Simulation summary

At the r2SCAN+rVV10 level, a shorted thin-film capacitor of wurtzite-structured Al0.67Sc0.33N(0001) with Ti-terminated TiN(111) as top and bottom electrodes (8 cation planes, ordered zigzag-chain alloy, strained rock-salt TiN (film lattice), abrupt monodomain, Mo replacing the metal of the top electrode's first plane, P away from the top interface) (remark: not checked against measurements) shows a mean cation–anion relative polar displacement along the plane normal in the bulk of 0.50 Å.